DFT results

Within ωB97M-V//ωB97X-D3(BJ), gaseous MoF4(NHtBu) (name: (tert-butylamido)tetrafluoromolybdenum) (remark: not checked against measurements) is found to have an adiabatic ionization energy of 8.84 eV.

an unsaturated bond on a Ga atom bonded to three N atoms, close to the interface of SiO₂ on the polar faces of Al₀.₂₅Ga₀.₇₅N (0.6 Å into the Al0.25Ga0.75N from interface 1, the metal face, (0001), of Al0.25Ga0.75N against SiO2, total charge 0, reaction: among the atoms of Ga• + HF, a step that breaks O-H and forms O-H) was studied in DFT (r2SCAN) (remark: one path at one site in one model; a more direct path may be much lower; more than one step, with one saddle converged; the reactants have a lower arrangement; not checked against measurements), where its activation energy of the forward reaction equals 1.01 eV.

Within r²SCAN+rVV10, the reaction Si-O + H2 → Si-H + H-O of one molecule with one Si-O bond in carbon-doped oxide (SiCOH) with two CH3 for every three Si (amorphous Si₂₇C₁₈O₄₅H₅₄ model) (transition state for one representative 1.64 Å bond, attacked Si coordinated to 3 O and 1 C, leaving O coordinated to 2 Si at 138° to that bond) (remark: the glass is a bond-switching model) is found to have an attacked-Si Bader charge of 3.08 e, a Bader charge q(O) of the leaving atom of -1.55 e, a Bader effective charge of the attacking H atom from the molecule of -0.62 e and a Bader effective charge of the H atom that undergoes transfer of 0.58 e.

A defect pair of hydrogen at an interstitial site and a germanium vacancy in rutile germania (space group P4₂/mnm) (in the q = -3 charge state) was studied in DFT (r2SCAN) (remark: such values missed their lab check), where its initial-state Ge 2p core-level binding energy shift relative to the pristine crystal for an atom 2.6 Å from the defect center equals -1.09 eV, its initial-state Ge 2p BE shift vs. pristine bulk (one atom at 3.0 Å from the defect center, lower-valued of 2 distinct environments there) equals -1.53 eV, its Ge 2p BE(defective) − BE(pristine), initial state only, single atom, higher-valued of 2 kinds of site at 3.0 Å from the defect centre equals -0.69 eV, its average change in oxygen 1s binding energy from its perfect-crystal value for 2 atoms 3.0 Å from the defect center (initial-state approximation) equals -0.80 eV, its initial-state Ge 2p core-level binding energy shift relative to the pristine crystal for an atom 3.2 Å from the defect center equals -1.08 eV and its average change in oxygen 1s binding energy from its perfect-crystal value for 2 atoms 3.2 Å from the defect center (initial-state approximation) equals -0.86 eV.

the reaction Mo(OH)* → MoO* + H* on Si-terminated tetragonal MoSi2(112) was studied in optB88-vdW//rev-vdW-DF2 (remark: the same calculation in rev-vdW-DF2 missed its lab check), where its activation energy (Ea) relative to the adsorbed reactant state equals 1.35 eV.

Within HSE06 on r²SCAN geometries, an O atom (bonded to 2 In and 1 Ga; 2.50 Å from the defect) at an O vacancy holding one H (charge +1; as H on metal; the missing O was bonded to 1 In and 2 Ga; nearest metals Ga at 1.8 Å, In at 2.0 Å, Ga at 2.7 Å, Zn at 3.2 Å and In at 3.3 Å) in amorphous indium gallium zinc oxide with an atomic ratio of In:Ga:Zn = 2:1:1 (remark: such values missed their lab check; a learned potential made the glass; the sign means little, as η is near 1) is found to have a C_Q (e²qQ/h) of ¹⁷O of 5.12 MHz.

Within scalar-relativistic CCSD(T), an isolated pair of neutral C and Tc atoms (lowest electronic state found, relative to the separate atoms) (remark: not checked against measurements) is found to have an interaction potential at an internuclear distance of 0.15 Å of 8535.2 eV, an interaction potential at an internuclear distance of 0.2 Å of 5023.8 eV, an interaction potential at an internuclear distance of 0.25 Å of 3221.7 eV, an interaction potential at an internuclear distance of 0.3 Å of 2123.5 eV, an interaction potential at an internuclear distance of 0.35 Å of 1442.9 eV and an interaction potential at an internuclear distance of 0.4 Å of 1011.9 eV.

A defect pair of hydrogen at an interstitial site and a silicon vacancy in zinc-blende Si₀.₅Ge₀.₅ (ordered phase of the alloy, minimum-energy defect configuration at each q) was studied in DFT (r2SCAN) (remark: not checked against measurements), where its lowest principal value of the force dipole tensor at defect charge q = +1, Fermi level at the top of the valence band (positive when it dilates the crystal) equals -5.9 eV, its intermediate principal value of the elastic dipole tensor (positive = expansive) for charge state +1, Fermi level at the VBM equals -5.9 eV and its P1 in the +1 charge state for EF = Ev (elastic dipole principal values ordered P1 ≥ P2 ≥ P3, positive for dilatation of the crystal) equals 7.6 eV.

A substitutional zirconium impurity at the silicon site in beta-silicon nitride (charge state 0, defect concentration 1×10²⁰ cm⁻³, orientational average) was studied in PBEsol (partly with r²SCAN force constants) + T-matrix and Boltzmann transport (remark: the same calculation in r2SCAN missed its lab check; may not be converged in the phonon mesh; this method makes the pure crystal's conductivity far too high), where its phonon thermal conductivity at 200 K equals 75.4 W/m·K, its phonon thermal conductivity at 400 K equals 47.1 W/m·K and its phonon thermal conductivity at 600 K equals 35.0 W/m·K.

Within scalar-relativistic r²SCAN, a single gas-phase pair of neutral S and Ir atoms (lowest state identified, negative values mean the iridium end is negative) is found to have a dipole at 0.7 Å internuclear separation of 0.73 D, a dipole at 0.8 Å internuclear separation of 2.58 D, a dipole at 0.9 Å internuclear separation of -1.11 D, a dipole at 1 Å internuclear separation of -0.39 D, a dipole at 1.1 Å internuclear separation of 0.15 D and a dipole at 1.2 Å internuclear separation of -0.29 D.

the formation of SiH(CH₃)₂(N(CH₃)₂) and AlH₂(CH₃) by gas-phase ligand metathesis of Si(CH₃)₃(N(CH₃)₂) with AlH₃ was studied in ωB97M-V//ωB97X-D3(BJ) (remark: not checked against measurements), where its reaction enthalpy ΔHr (298 K) equals 3.5 kJ/mol, its ΔG of reaction at 100 °C and 1 bar equals -8.7 kJ/mol, its ΔG of reaction at 200 °C and 1 bar equals -11.6 kJ/mol, its ΔG of reaction at 300 °C and 1 bar equals -14.3 kJ/mol and its ΔG of reaction at 400 °C and 1 bar equals -17.0 kJ/mol.

Within r²SCAN+rVV10, the reaction In* + F* + HBr(g) → InBr* + HF(g) at a top In atom (originally bonded to 3 O and 3 F) on bixbyite-structure In₂O₃(111) fluorinated to 3.4 F per nm² (surface area of 1.78 nm² per cell) (remark: not checked against measurements) is found to have a reaction energy for uptake of the ligand of -0.57 eV.

Within r²SCAN+rVV10, the reaction [C2H3O2]* + Ru(tmm)(CO)3 → [C2H3O2]Ru(tmm)(CO)2* + CO (Ru(tmm)(CO)3 = tricarbonyl(trimethylenemethane)ruthenium) at a full inhibitor layer of acetic acid (bound by AcOH + OH* → C2H3O2* + H2O; 4.1 per nm²) on non-crystalline TiO₂ with 4.1 surface OH groups per square nanometer (A = 1.46 nm² per cell) (remark: an unconfirmed saddle; one patch of a glass that a learned potential made) is found to have a q_Bader of the reacting O atom at the transition state of -1.24 e, a q_Bader of the reacting Ru atom at the transition state of 0.89 e and a q_Bader of the reacting C atom at the transition state of 1.14 e.

Within r²SCAN with HSE06 band edges, Br on Ge's site in diamond-cubic Ge (space group Fd-3m) (remark: an unsure finite-size correction; spin-orbit coupling matters here, and is left out; this method missed its lab check) is found to have a trap level Et − Ev (+/0) of 0.41 eV and a trap depth Ec − Et (+/0) of 0.35 eV.

Within r²SCAN with semicore states, an In atom (bonded to 5 O at 2.10 to 2.28 Å) in amorphous indium zinc oxide with an atomic In:Zn ratio of 2:1 (defect-free, melt-quenched sample 1) (remark: such values missed their lab check, which had only other elements; a learned potential made the glass) is found to have an indium-115 quadrupolar coupling C_Q of 325 MHz.

Within transition-state theory on HSE06-D3(BJ)//r²SCAN+rVV10, tricarbonyl(trimethylenemethane)ruthenium adsorbed on a full inhibitor layer of butylphosphonic acid (bound by BuPO3H2 + OH* → PC4H10O3* + H2O; 3.4 per nm²), less one molecule per cell, on amorphous SiO2 with 4.1 OH per nm² (1.45 nm² cell) (remark: not checked against measurements; one patch of a glass that a learned potential made; the slab has a lower form; with estimated vibrations) is found to have an activation energy of non-dissociative desorption at 250 °C (Arrhenius) of 0.60 eV, a log10[k_des,mol (s⁻¹)] at 150 °C of 10.4, a log10[k_des,mol (s⁻¹)] at 250 °C of 11.8 and a log10[k_des,mol (s⁻¹)] at 350 °C of 12.7.

Within r²SCAN+rVV10, a 4-layer stack of InSe in AbbA CaaC AccA CbbC stacking (stacking sequence read from the bottom up, capital letters denote anions) is found to have an interlayer spacing between layers 1 and 2 from the bottom (nearest atomic planes) of 3.120 Å, an interlayer spacing between layers 2 and 3 from the bottom (nearest atomic planes) of 3.160 Å and an interlayer spacing between layers 3 and 4 from the bottom (nearest atomic planes) of 3.120 Å.

A substitutional fluorine impurity at the oxygen site in rhombohedral BTO was studied in r²SCAN with HSE06 band edges + a polaron self-interaction correction (remark: the host's gap is unsure; this method missed its lab check), where its trap level Et − Ev (+/0) equals 3.53 eV and its trap depth Ec − Et (+/0) equals 0.43 eV.

Within HSE06 on r²SCAN geometries, a Ga atom (bonded to 4 O; 3.54 Å from the defect) at interstitial H (charge -1; as a hydroxyl; nearest metals In at 2.6 Å, Zn at 2.6 Å, Ga at 3.0 Å, Ga at 3.0 Å and Ga at 3.1 Å) in low-density a-InGaZnO₄ (ρ = 5.24 g/cm³) (remark: such values missed their lab check; a learned potential made the glass; metals trap two of the electrons, and in HSE06 such forms are almost never as stable as charge +1) is found to have a quadrupole interaction constant C_Q of the ⁷¹Ga nucleus of -4.6 MHz.

Within DD-r²SCAN, Si on Ga's site next to interstitial H in zinc-blende GaP (space group F-43m) (in its lowest form at each charge) (remark: the pair may not be bound; not checked against measurements) is found to have a lowest principal value of the force dipole tensor at defect charge q = +2, Fermi level at the top of the valence band (positive when it dilates the crystal) of 3.6 eV, an intermediate principal value of the elastic dipole tensor (positive = expansive) for charge state +2, Fermi level at the VBM of 3.9 eV and a P1 in the +2 charge state for EF = Ev (elastic dipole principal values ordered P1 ≥ P2 ≥ P3, positive for dilatation of the crystal) of 9.0 eV.

wurtzite AlN with Dy on 4.17% of the cation sites (stress-free, one quasi-random Al46Dy2N48 cell, uniform polarization reversal through the layered hexagonal structure) was studied in HSE06 on r²SCAN+rVV10 geometries (remark: not checked against measurements), where its transition-state energy for polarization switching, relative to the initial polar state equals 225.9 meV per formula unit.

Within DFT (PBEsol), In-doped rutile TiO₂ with 4 In replacing Ti and 2 O vacancies per 8 formula units (lowest arrangement found, stress-free, space group Imma, the ideal rutile cell's axes a ≤ b, single domain at 0 K and fixed strain) (remark: the same calculation in r2SCAN+rVV10 missed its lab check; the rutile cell is probably only metastable; undoped rutile TiO2 comes out much too soft) is found to have a mean static relative permittivity of 19.5, an εs along a of 15.7, a static εr along b of 15.7 and a static permittivity parallel to the c axis of 27.1.

Phosphorus at an interstitial site in wurtzite aluminum nitride (space group P6₃mc) (direction-averaged, q = -1, n_def = 1e20 cm⁻³, carrier-phonon scattering not included) was studied in PBEsol (partly with r²SCAN force constants) + T-matrix and Boltzmann transport (remark: the same calculation in r2SCAN missed its lab check on dopants that give free carriers; the defect's scattering is probably a little low), where its phonon thermal conductivity at room temperature including only the defect's force-constant perturbation and not its mass equals 87.3 W/m·K.

Methoxo(methyl)bis(methylcyclopentadienyl)hafnium adsorbed on H-terminated Si(100)-(2×1), one H per surface dimer atom (A = 1.18 nm² per cell) was studied in r²SCAN+rVV10 (remark: not checked against measurements), where its non-dissociative adsorption energy (negative if bound) equals -0.67 eV.